DFT results

* RbTl<sub>4</sub>Te<sub>3</sub> in #123: r2SCAN+rVV10 ΔH<sub>f</sub> -0.40 eV per atom
* Ba<sub>2</sub>Tl<sub>3</sub>Sn in #156: r²SCAN ΔH<sub>f</sub> -0.53 eV per atom
* Sc<sub>3</sub>NbH<sub>8</sub> in #221: r²SCAN ΔH<sub>f</sub> -0.66 eV per atom
* K2ZrMoN4 in I-4: r²SCAN ΔH<sub>f</sub> -0.92 eV per atom
* Ge<sub>2</sub>SeS in #160: optB86b-vdW ΔH<sub>f</sub> -0.27 eV per atom
* tin disulfide in #166: r2SCAN+rVV10 ΔH<sub>f</sub> -0.52 eV per atom; vs experiment: SnS2 (P-3m1): formation enthalpy -167 kJ/mol, or -0.577 eV/atom (298 K)
* CeZr<sub>2</sub>O<sub>6</sub> in #29: GGA-PBEsol ΔH<sub>f</sub> -3.46 eV per atom
* Na2CaSnTe4 in I-42m: r2SCAN+rVV10 ΔH<sub>f</sub> -0.95 eV per atom
* calcium bromide chloride in #29: r2SCAN+rVV10 ΔH<sub>f</sub> -2.52 eV per atom
* RbKCl<sub>2</sub> in #225: r2SCAN+rVV10 ΔH<sub>f</sub> -2.26 eV per atom
* Ca2MgGa2N4 in Cm: r²SCAN ΔH<sub>f</sub> -0.81 eV per atom
* RaSeO<sub>4</sub> in #88: r²SCAN ΔH<sub>f</sub> -1.81 eV per atom
* LuMgPd2 in P63/mmc: r²SCAN ΔH<sub>f</sub> -0.82 eV per atom
* LiMn<sub>2</sub>CuAs<sub>2</sub> in #72: r²SCAN ΔH<sub>f</sub> -0.45 eV per atom
* ULi2F6 in No. 150: r2SCAN+U ΔH<sub>f</sub> -3.61 eV per atom
* ZrSi2-type hafnium digermanide: r²SCAN ΔH<sub>f</sub> -0.49 eV per atom
* CaMg in #221: r²SCAN ΔH<sub>f</sub> -0.08 eV per atom
* CuZnGe in #216: GGA-PBEsol ΔH<sub>f</sub> 0.00 eV per atom
* V2GaC in P63/mmc: r²SCAN ΔH<sub>f</sub> -0.59 eV per atom
* K2Al2Sb2O7 in R-3m: r²SCAN ΔH<sub>f</sub> -2.31 eV per atom
* cubic perovskite potassium calcium chloride: r2SCAN+rVV10 ΔH<sub>f</sub> -2.57 eV per atom; vs experiment: KCaCl3 (orthorhombic, Pnma): formation enthalpy -1244.3 kJ/mol (298 K)
* LiCuO<sub>2</sub> in #12: r²SCAN ΔH<sub>f</sub> -1.25 eV per atom
* ZnTlP in #194: r2SCAN+rVV10 ΔH<sub>f</sub> -0.12 eV per atom
* orthorhombic cesium perrhenate: r2SCAN+rVV10 ΔH<sub>f</sub> -2.07 eV per atom; vs experiment: formation enthalpy -1076 kJ/mol, or -1.859 eV/atom (298 K)